Calculated properties

r2SCAN run on ScHf₂Zr₄ (R3̄m) finished: imaginary part of the dielectric constant due to interband transitions at 3 eV = 15, imaginary part of the dielectric constant due to interband transitions at 5 eV = 7.4
r2SCAN run on Sc4Pt2Au (R-3m) finished: imaginary part of the dielectric constant due to interband transitions at 3 eV = 5.4, imaginary part of the dielectric constant due to interband transitions at 5 eV = 8.9
r2SCAN run on MoAl₃ (Immm) finished: imaginary part of the dielectric constant due to interband transitions at 0.5 eV = 20, imaginary part of the dielectric constant due to interband transitions at 0.75 eV = 12, imaginary part of the dielectric constant due to interband transitions at 1 eV = 12, imaginary part of the dielectric constant due to interband transitions at 1.25 eV = 9.5, imaginary part of the dielectric constant due to interband transitions at 1.5 eV = 9.2, imaginary part of the dielectric constant due to interband transitions at 2 eV = 21
r2SCAN run on LiAcPt₂In (I4̄m2) finished: imaginary part of the dielectric constant due to interband transitions at 3 eV = 12, imaginary part of the dielectric constant due to interband transitions at 5 eV = 5.3
r2SCAN run on Zr₅FePt₂ (Pbam) finished: imaginary part of the dielectric constant due to interband transitions at 0.5 eV = 70, imaginary part of the dielectric constant due to interband transitions at 0.75 eV = 48, imaginary part of the dielectric constant due to interband transitions at 1 eV = 36, imaginary part of the dielectric constant due to interband transitions at 1.25 eV = 29, imaginary part of the dielectric constant due to interband transitions at 1.5 eV = 27, imaginary part of the dielectric constant due to interband transitions at 2 eV = 22
r2SCAN run on Y₃Sc₄Ir₄ (Immm) finished: imaginary part of the dielectric constant due to interband transitions at 0.5 eV = 58, imaginary part of the dielectric constant due to interband transitions at 0.75 eV = 41, imaginary part of the dielectric constant due to interband transitions at 1 eV = 31, imaginary part of the dielectric constant due to interband transitions at 1.25 eV = 28, imaginary part of the dielectric constant due to interband transitions at 1.5 eV = 25, imaginary part of the dielectric constant due to interband transitions at 2 eV = 15
r²SCAN+rVV10 run on Ba₃Nb₂O₇ (Cmmm) finished: imaginary part of the dielectric constant due to interband transitions at 3 eV = 0.42, imaginary part of the dielectric constant due to interband transitions at 5 eV = 2.4
r2SCAN run on Ba₂Mg₆Au₃ (P6̄2m) finished: imaginary part of the dielectric constant due to interband transitions at 3 eV = 3.2, imaginary part of the dielectric constant due to interband transitions at 5 eV = 3.8